Q: What does optB88-vdW//rev-vdW-DF2 give for the elementary step PF3* + * → PF2* + F* on NiAl(100) with Al termination (remark: the same calculation in rev-vdW-DF2 missed its lab check; further bonds break past the saddle)?
A: The activation energy (Ea) relative to the adsorbed reactant state is 0.06 eV and the transition-state energy referenced to the vapor-phase reactant is -2.36 eV.

Task: estimate the optB88-vdW//rev-vdW-DF2 result for the reaction B2* → 2 B* on Co/Si-terminated CoSi(100) (remark: the same calculation in rev-vdW-DF2 missed its lab check; the surface itself rearranges; the saddle has no imaginary mode on a rigid slab; the top lies below the separated reactants or products).
Answer: activation energy (Ea) relative to the adsorbed reactant state 1.51 eV

Task: estimate the optB88-vdW//rev-vdW-DF2 result for the bond scission of adsorbed CH2C(O)O that gives CHC(O)O* and H* on rhodium (100) (remark: the same calculation in rev-vdW-DF2 missed its lab check).
Answer: activation energy (Ea) relative to the adsorbed reactant state 0.83 eV

Q: What does r2SCAN+rVV10//rev-vdW-DF2 give for the decomposition of SiClF* into SiCl* and F* over the Mo/Si-terminated (110) facet of MoSi2 in its tetragonal phase (remark: the same calculation in rev-vdW-DF2 missed its lab check)?
A: The activation energy (Ea) relative to the adsorbed reactant state is 0.97 eV.

Task: estimate the r2SCAN+rVV10//rev-vdW-DF2 result for the reaction CH3OH* → CH3O* + H* on Ir(111) precovered with 7.8 CO per nm² (1.03 nm² cell) (remark: the same calculation in rev-vdW-DF2 missed its lab check on clean surfaces' barriers; the layer rearranges into a higher form than its reference, and a lower one may exist).
Answer: activation energy (Ea) relative to the adsorbed reactant state 0.85 eV, ETS − E(separately adsorbed products) 0.67 eV, transition-state energy referenced to the vapor-phase reactant 0.20 eV and TS energy shift, covered minus clean surface, gas-referenced 0.33 eV

Q: What does r2SCAN+rVV10//rev-vdW-DF2 give for Hf(HI)NI3(ads) → HfNI3(ads) + HI(ads) on mixed-terminated (Hf/N) HfN(100) (remark: the same calculation in rev-vdW-DF2 missed its lab check; freeing the products takes more than this barrier; only an estimate, as no saddle converged; a reactant or product has no intact minimum)?
A: The activation energy (Ea) relative to the adsorbed reactant state is 0.32 eV.

Q: What does RPBE//rev-vdW-DF2 give for RuOF4* → RuF4* + O* on Ru(0001) precovered with 15.7 Zn/nm² (surface cell area 1.02 nm²) (remark: an adsorbed state may be short-lived; the barrier may be far too high, as the path may not begin at the reactant's lowest pose)?
A: The activation energy (Ea) relative to the adsorbed reactant state is 0.94 eV.

Task: estimate the optB88-vdW//rev-vdW-DF2 result for MoO2Cl2* → MoO2Cl* + Cl* on Mo(321) precovered with 5.4 Al/nm² (surface cell area 1.11 nm²) (remark: the same calculation in rev-vdW-DF2 missed its lab check on clean surfaces' barriers; it may split as it lands).
Answer: activation energy (Ea) relative to the adsorbed reactant state 0.53 eV